DFT results

Crystal	Space group	System	experiment	Functional	Remark	Result
tetragonal Ga2TeSe	P4/mbm	-	-	DFT-PBE	-	average electron effective mass 0.30 mₑ
PtPd2Ni	Pmm2	-	-	PET-OMat-S (machine-learned potential)	-	heat of formation -0.02 eV atom⁻¹
cubic IrBi3	Im-3	-	-	DFT-r2SCAN	-	volume per atom 28.8 Å³/atom
hexagonal WReS4	P-6m2	-	-	rev-vdW-DF2	-	volume per atom 17.8 Å³/atom
orthorhombic SrCdOTe	Cmcm	-	-	revPBE+D3(BJ)	-	average electron effective mass 0.11 mₑ
tetragonal Pb2RuSnO6	P4/mmm	-	-	DFT-PBE	doubtful	near-E_F spin polarization -7.46 %; maximum atom-resolved spin moment 1.053 μB
monoclinic CuFe11O17	Cm	-	-	DFT-r2SCAN	-	net magnetization 0.52 μB/atom
PtNiSi2	Pmc21	-1.6% biaxial strain in the (100) plane	-	DFT-PBE	-	volume per atom 13.6 Å³/atom
tetragonal HfO2	P42/nmc	sheared by +4.5% between the [001] and [100] axes	unstrained HfO2 (phase not stated): smallest direct gap 5.9 eV	PW91	-	theoretical lowest direct bandgap 4.699 eV
CdHg5Sb4	P-42m	-	-	DFT-PBEsol	doubtful	DOS within ~0.2 eV of E_F 0.410 states/eV per atom
orthorhombic HfZr2NbO8	Pmm2	-	-	PET-OMat-S (machine-learned potential)	without LO-TO splitting	maximum zone-center phonon frequency (no LO-TO splitting) 656 cm^-1
tetragonal Sr2TiSnO6	I4/m	(001) plane strained biaxially by -0.5%	-	DFT-PBEsol	-	lattice parameter along the a axis 5.557 Å; cell length c 8.058 Å; calculated density 5.843 g cm⁻³; mean NN distance 2.087 Å; shortest bond length from O to its first coordination sphere 1.946 Å; longest O–X distance (X = first-shell neighbor) 2.063 Å
hexagonal SrSnTe3	P63/mmc	-	-	DFT-PBEsol	-	heat of formation -0.54 eV atom⁻¹
orthorhombic SiSe2	-	-	-	rev-vdW-DF2	-	lowest zone-centre optic mode frequency (negative when imaginary) 54.07 cm^-1
monoclinic Sc2GeSiO7	Cm	-	-	SevenNet-l3i5 (machine-learned potential)	-	B_0 147 GPa
monoclinic Sn3GeSi2N8	Pm	(001) plane strained biaxially by +2%	-	DFT-PBEsol	-	volume per atom 13.7 Å³/atom